Simulation summary

With evGW@r²SCAN, we obtain for Al3GaO4 (P1) (-1.2% uniaxial strain along [001]) a calculated smallest valence-to-conduction band gap at the same k-point of 5.217 eV.
Calculations on AlBN2 (Cm) (+0.5% biaxial strain in the (100) plane) with HSE06 hybrid DFT yield a calculated smallest valence-to-conduction band gap at the same k-point of 4.751 eV.
Calculations on LuCuO2 (R-3m, rhombohedral) with DFT-LDA yield a calculated smallest valence-to-conduction band gap at the same k-point of 2.678 eV.
With HISS, we obtain for CaCd2ZnS4 (R3m, rhombohedral) (at the lattice parameters of CaCd2ZnSe4) a calculated smallest valence-to-conduction band gap at the same k-point of 2.632 eV.
With GW (G₀W₀@r²SCAN), we obtain for Sr2PbO4-type Cd2SnO4 (-1.2% equibiaxial strain in (100)) a calculated smallest valence-to-conduction band gap at the same k-point of 1.827 eV.
With PBE0, we obtain for Ga3PAs2 (I-4m2, tetragonal) (+1.2% equibiaxial strain in (001)) a calculated smallest valence-to-conduction band gap at the same k-point of 2.116 eV.
With HSE06 hybrid DFT, we obtain for KHBr2 (R-3m, rhombohedral) (at the lattice parameters of KHCl2) a calculated smallest valence-to-conduction band gap at the same k-point of 5.883 eV.
With HSE06 hybrid DFT, we obtain for MgCd5S2Te4 (P3m1, trigonal) (pressure: 3 GPa) a calculated smallest valence-to-conduction band gap at the same k-point of 1.118 eV.